DFT results

| crystal | symmetry | system | theory | remark | result |
|---|---|---|---|---|---|
| adsorbed SiH3SiH2 on Si-terminated CoSi2(111) carrying 9.0 pre-adsorbed Cl per nm² | - | slab area 1.12 × 10⁻¹⁴ cm² per cell | rev-vdW-DF2 | this method missed its lab check on clean surfaces; the layer rearranges into a higher form than its reference, and a lower one may exist; an adsorbed state may be short-lived; may include a further rebuilding of the surface | formation energy relative to SiH4(g) and H2(g) 0.64 eV |
| interstitial H near the interface of SiO2 on Si(001) (model 2) | - | 3.9 Å into the amorphous SiO2 from interface 1, bonded to 1 H at charge +1, bonded to 1 H at charge -1 | r2SCAN meta-GGA | one site in one model; shallow levels aren't counted; its rebonding leaves an atom further out short of a bond; the defect moves or rebonds away from this site | stable charge state at the Si VBM 0.00 e; stable charge state at the Si CBM -1 e |
| GaAs(110) with one OH adsorbed at each top-layer Ga site and one H at each top-layer As site | - | Zn atom (in C2H5Zn; bonded to C, and to 2 O of the surface) of the adsorbed product of the step O-H* + ZnEt2 → O-ZnEt* + C2H6, 0.74 nm⁻² coverage | PBEsol ΔSCF on r²SCAN+rVV10 geometries | not checked against measurements; the surface is metastable, as it has a lower form; the product may have lower forms | Zn 2p3/2 binding energy shift with respect to the Zn atom bonded to 2 C in ZnEt2 vapour -2.27 eV |
| wurtzite ZnS with 41.7% Cd on the cation sublattice | - | zero stress, single Zn28Cd20S48 SQS, homogeneous polarization switching via the nonpolar h-BN-like phase | DFT (PBEsol) | not checked against measurements | energy barrier to polarisation reversal, ΔE_b 272.9 meV per formula unit; relative energy of the reversed state (initial state = 0, dopants not redistributed) -0.2 meV per formula unit; P_s = ΔP/2 along the c axis 59.7 μC/cm² |
| AlMo3 | No. 223 | K_Mo, Δμ_i ≤ 0 and vacancy E_f ≥ 0 as the only bounds on the rich limits, no limits from other compounds | r2SCAN meta-GGA | not checked against measurements | solution energy of K under Mo-rich conditions, relative to bulk K 7.21 eV; solution energy of K under Al-rich conditions, relative to bulk K 6.87 eV |
| (100) surface of TiN, initially bare, with 11.2 hydrogen atoms added per square nanometer | - | recoil ejection of TiH from the surface, 8.857 eV recoil of TiH as a whole along the outward surface normal, with 4 Ti-N and 1 Ti-H bonds to the surface and Ti 2.67 Å below the highest atom, 0.71 nm² cell, 0 K, single trajectory | r²SCAN molecular dynamics | - | vertical displacement of TiH at 8.8 fs 0.510 angstrom; vertical displacement of TiH at 19.24 fs 1.06 angstrom; vertical displacement of TiH at 29.63 fs 1.53 angstrom; vertical displacement of TiH at 43.13 fs 2.03 angstrom; vertical displacement of TiH at 59.63 fs 2.51 angstrom; vertical displacement of TiH at 80.63 fs 3.01 angstrom |
| SiH3N(CH3)2 adsorbed on Si-terminated IrSi(011) (axes b < a < c) precovered with 2.5 CH2CHCH2 per nm² | - | 1.57 nm² cell | optB88-vdW//rev-vdW-DF2 | the same calculation in rev-vdW-DF2 missed its lab check on clean surfaces; the layer rearranges into a higher form than its reference, and a lower one may exist; it may split as it lands | surface binding energy of the adsorbate, E_b (negative if bound) -0.48 eV |
| wurtzite gallium(III) nitride | - | nearest-neighbor Mg_Ga–B_Ga pair, charge 0, spin 1/2, about C1 symmetry, nucleus: N with 4 Ga at 1.94 to 1.96 Å, 2.97 Å from the atom with the most spin | r²SCAN on HSE06 geometries | - | C_Q(¹⁴N) 0.20 MHz; Voronoi atomic spin population ρ 0.050 electrons |
| diamond cubic Si | Fd-3m | Zn on Si's site next to interstitial Cr, charge 0, spin 2, about Cs symmetry, nucleus: Cr with 1 Zn at 2.45 Å and 9 Si at 2.54 to 2.84 Å, part of the defect and with the most spin | PBEsol on HSE06 geometries | - | Voronoi atomic spin population ρ 2.936 electrons |
| wurtzite aluminum nitride | No. 186 | nearest-neighbor Va_N–Y_Al pair, charge -1, spin 1, about Cs symmetry, nucleus: Al with 3 N at 1.90 to 1.95 Å, 2.85 Å from the atom with the most spin | PBEsol on HSE06 geometries | the ground state is unsure | aluminum-27 nuclear quadrupole coupling eQV_zz/h 5.06 MHz; Voronoi atomic spin population ρ 0.266 electrons |
| β-Si3N4(0001) with surface densities of 6.0 nm⁻² for NH2 and 6.0 nm⁻² for NH | - | band of the scissor of NH2 bonded to Hf and Si (3 modes per cell) at the reacting site after the step N-H* + HfCl4 → N-HfCl3* + HCl, computational cell 1.5 nm² in area | r²SCAN+rVV10 | such values missed their lab check in r2SCAN+rVV10; the product may have lower forms | harmonic wavenumber of the lowest mode in the band 1547 cm⁻¹; highest harmonic normal-mode frequency within the band 1571 cm⁻¹ |
| the aqueous cleavage of the Sn-O bond of Sn(OH)3-OSn(OH)3 (a cluster model of SnO2) by F⁻ | - | 3 further explicit waters, etchant at 1 mol/L, a path on which the metal first binds the new group | LC-ωPBE-D3(BJ)/SMD//B3LYP-D4 | this method missed its lab check; includes the metal's uptake of water; the metal may hold too few waters; forms with a further bridge, which can be much lower, were left out | Gibbs energy of activation for TS1 measured from the separated reactants (Sn-F formation and H transfer, 25 °C) -56.7 kJ/mol; intermediate free energy referenced to the free reactants (bond not yet broken, entering group other than water bonded to the metal, 25 °C) -112.2 kJ/mol; Gibbs free energy of TS2 (Sn–O bond cleavage) relative to the separated reactants at 25 °C -64.8 kJ/mol |
| H* on O-precovered, Si-terminated tetragonal MoSi2(112) (7.3 O/nm²) | - | slab area 1.24 × 10⁻¹⁴ cm² per cell | r²SCAN+rVV10//rev-vdW-DF2 | the same calculation in rev-vdW-DF2 missed its lab check on clean surfaces; the surface itself rearranges; the layer rearranges into a lower form than its reference; may include a further rebuilding of the surface | energy of formation from H2(g) -0.03 eV; ΔE_ads relative to the clean surface (positive = weaker adsorption) 0.60 eV |
| InGaZnO4 quenched into the amorphous state at 3 K ps⁻¹ | - | O atom (neighbours Ga at 1.81 Å (which has 4 O), In at 2.13 Å (6 O), In at 2.20 Å (5 O), In at 2.63 Å (5 O); 2.5 Å from the defect) at an O vacancy (charge 0; the missing O was bonded to 2 In and 1 Ga; nearest metals Ga at 1.5 Å, In at 1.8 Å, In at 2.4 Å, Zn at 3.2 Å and Zn at 3.2 Å), broadening width 1 eV, energies corrected to reproduce the experimental peak in ZnO | r²SCAN with a full core hole | such values missed their lab check; a learned potential made the glass | oxygen K-edge XAS onset (0.25 Mb cross-section threshold) 531.83 eV; center of gravity of the O K-edge absorption from 528 to 548 eV 538.66 eV; O K-edge XAS peak position (1st of 3 peaks) 533.4 eV; hν at the 2nd of 3 O K-edge absorption maxima 535.1 eV; oxygen K-edge NEXAFS peak position (3rd peak out of 3) 538.9 eV |
| SiO2/4H-SiC(11-20) interface | - | Si atom (bonded to 4 C at 1.87 to 1.95 Å; 3.0 Å from the defect's centre; 3.8 Å into the 4H-SiC from the interface) at a Si vacancy (charge -1; spin moment 1 μB; 2.2 Å into the 4H-SiC from the interface) in a stack | PBEsol ΔSCF on HSE06 geometries | atoms' shifts narrowly missed their lab check; one small model of the interface; the mean of any spin-split line; includes a wider rearrangement of the stack; atoms move off their sites; the frozen core made Si's shifts 12% too large in test molecules | Si 2p XPS peak shift toward higher binding energy relative to the mean line inside defect-free 4H-SiC -0.31 eV |
| wurtzite Zn0.67Mg0.33O doped with Li on 8.33% of cation sites and charge-compensated by vacancies on 4.17% of the O sites | - | zero stress, single Zn28Mg16Li4O46 SQS, homogeneous polarization switching via the nonpolar h-BN-like phase | r²SCAN+rVV10 | this method missed its lab check; real films switch at far lower fields | homogeneous-switching coercive field from the path's steepest slope, forward 10.0 MV/cm; homogeneous-switching coercive field from the path's steepest slope, backward 8.2 MV/cm |
| atomic P on the ferromagnetic Ni(100) surface | - | phosphorus coverage of 1.8 nm⁻², most stable position | BEEF-vdW on rescaled rev-vdW-DF2 geometries | the same calculation in rev-vdW-DF2 missed its lab check on pure metals | P chemisorption energy (gas ref. PH3 − 3/2 H2, exothermic negative) -2.20 eV |
| slab of Si0.5Ge0.5(100)-(2×1) with one H at each end of every surface dimer | - | recoil ejection of GeH from the surface, GeH pushed outward along the surface normal as a whole, 2 Ge-Ge and 1 Ge-Si bonds to the substrate, Ge 1.45 Å under the highest atom, 1.22 nm² surface cell, 0 K | r²SCAN molecular dynamics | not checked against measurements | estimated kinetic energy of outward center-of-mass motion of escaped GeH for a recoil of 8.735 eV 0.20 eV |
| zinc sulphide (ZnS) | No. 216 | Ag_i at the 30° S-core Shockley partial, Burgers vector 1/6⟨112⟩, line along ⟨110⟩, glide plane (111), core structure: glide set, unreconstructed, one defect per 15.2 Å of line | r2SCAN meta-GGA | this method missed its lab check in Si; includes the potential of a charged line, which depends on the cell | defect–dislocation interaction energy, attraction counted as positive, Fermi energy 0.99 eV above the valence band edge 2.16 eV; defect–dislocation interaction energy, attraction counted as positive, Fermi energy 2.47 eV above the valence band edge 2.16 eV |
| α-quartz SiO2(0001), F coverage 9.7 nm⁻², following replacement of 2.1 O nm⁻² with 2 F per replaced O | - | reaction O(surface) + F2(g) → 2 F(surface) + 1/2 O2(g), periodic surface cell, 1.44 nm² in area | rev-vdW-DF2//r²SCAN+rVV10 | not checked against measurements | average ΔE of reaction over the coverage range from zero to the present coverage -3.69 eV |
| added Hf atom in a-Si3N4 | - | for q = +1, averaged over cells with only the lowest-energy site of each counted | r2SCAN meta-GGA | a learned potential made the glass; the guest binds to a flaw of the glass in some cells; charge or spin leaves the guest in some cells | electrons lost by Hf according to Bader charge analysis 2.35 e; net spin moment 1 μ_B |
| hexagonal lanthana | - | nearest-neighbor Va_O–Al_La pair, charge -2, spin 1, on the O site with 4 La at a mean 2.39 Å, about C1 symmetry, nucleus: O with 4 La at 2.32 to 2.43 Å, 4.65 Å from the atom with the most spin, mean of 2 alike | HSE06 hybrid DFT | the ground state is unsure; probably depends on the cell's size | ¹⁷O isotropic hyperfine coupling constant -1.28 MHz; ¹⁷O anisotropic hfi parameter (A∥ − a)/2 -1.99 MHz; electric quadrupole interaction constant eQV_zz/h of O-17 1.05 MHz; asymmetry of the EFG tensor 0.71; Voronoi atomic spin population ρ 0.080 electrons; site-projected net spin of p character (PAW sphere) 0.015 electrons |
| m-hafnia | - | nearest-neighbor Nb_Hf–Mg_Hf pair, charge 0, spin 1/2, about C1 symmetry, nucleus: O with 1 Mg at 2.17 Å and 2 Hf at 2.17 to 2.23 Å, with the most spin | PBEsol on HSE06 geometries | this charge is never the stable one | ¹⁷O isotropic hyperfine coupling constant -21.3 MHz; ¹⁷O anisotropic hfi parameter (A∥ − a)/2 -87.4 MHz; electric quadrupole interaction constant eQV_zz/h of O-17 -9.58 MHz; Voronoi atomic spin population ρ 0.600 electrons |
| a-C:H (36% H) containing one added Mg atom | - | total charge +2, E_F halfway between the band edges, sample mean over cells with the metal at each cell's lowest-energy site | r²SCAN+rVV10 on r²SCAN geometries | not checked against measurements; the glass is a bond-switching model; charge or spin leaves the guest in some cells | E_sol (ref. bulk Mg) 3.12 eV; solution energy referenced to the isolated Mg atom 1.31 eV |
| beta-Ga2O3 | C2/m | Ca on Ga's site next to a vacancy of O, charge 0, spin 1/2, on the O site with 3 Ga at a mean 1.91 Å and the Ga site with 6 O at a mean 2.00 Å, about C1 symmetry, nucleus: O with 3 Ga at 1.83 to 1.96 Å, 3.26 Å from the atom with the most spin | r²SCAN on HSE06 geometries | this charge is never the stable one; in a test radical the isotropic part was over 25% off the all-electron value | ¹⁷O isotropic hyperfine coupling constant -14.3 MHz; ¹⁷O anisotropic hfi parameter (A∥ − a)/2 -2.39 MHz |
| dititanium nitride (Ti2N) | No. 136 | anti-rutile-type structure, in tension along [001], other stresses relaxed | RPBE | - | Cauchy stress at 15% tensile strain 31.3 GPa; Cauchy stress at 17.5% tensile strain 33.3 GPa; Cauchy stress at 20% tensile strain 34.8 GPa; Cauchy stress at 22.5% tensile strain 35.7 GPa; Cauchy stress at 25% tensile strain 36.3 GPa; Cauchy stress at 27.5% tensile strain 36.4 GPa |
| diamond-cubic germanium | No. 227 | nearest-neighbor S_Ge–In_Ge pair, at the measured lattice, charge 0, spin 1/2, about C3v symmetry, nucleus: Ge with 4 Ge at 2.45 to 2.46 Å, 2.45 Å from the atom with the most spin, mean of 6 alike | r²SCAN on HSE06 geometries | the cell is far too small for this state; sensitive to the k-mesh | Voronoi atomic spin population ρ 0.014 electrons |
| wurtzite-phase AlN in which arsenic occupies 2.08% of the anion positions | - | no external stress, supercell composition Al48N47As | HSE06 hybrid DFT | the same calculation in r2SCAN+rVV10 missed its lab check | ε_∞ perpendicular to c 4.25; high-frequency dielectric constant parallel to the c axis 4.45 |
| uncoated RuAl(110) substrate | - | ordered monolayer of the alkyne C20H38 (R-C≡CH → RCC* + ½ H2, R = octadecyl), 5.32 molecules/nm², 2 per cell | optB88-vdW on rev-vdW-DF2 geometries | not checked against measurements; r2SCAN+rVV10's magnetism here may be an artefact | ΔE_rxn per molecule (vs uncoated surface + gas, negative if favourable) -4.00 eV |
| a-InZnO (In:Zn = 2:1) | - | Zn atom (bonded to 4 O at 1.94 to 2.10 Å), melt-quench model no. 3, without defects | HSE06 on r²SCAN geometries | such values missed their lab check; a learned potential made the glass | zinc-67 quadrupolar coupling C_Q 41.9 MHz |
| reaction CH* → C* + H* on Al-terminated D023-ZrAl3(110) | - | - | rev-vdW-DF2 | this method missed its lab check; the surface itself rearranges | barrier height from the adsorbed reactant to the transition state 1.62 eV |
| the reaction SiH3N(CH3)2* → SiH2N(CH3)2* + H* on Ru/Si-terminated CsCl-type RuSi(110) precovered with 3.1 PF3 per nm² | - | 0.97 nm² cell | harmonic transition-state theory on optB88-vdW//rev-vdW-DF2 | the same calculation in rev-vdW-DF2 missed its lab check on clean surfaces' barriers; may be too fast, as any rise to the separated fragments isn't counted | base-10 logarithm of the forward reaction rate constant in s⁻¹ at 200 °C 11.3; base-10 logarithm of the forward reaction rate constant in s⁻¹ at 300 °C 11.7; base-10 logarithm of the forward reaction rate constant in s⁻¹ at 400 °C 12.0; log10(s_r) at 300 °C, with s_r the reactive sticking coefficient without blocking by the layer 0.0 |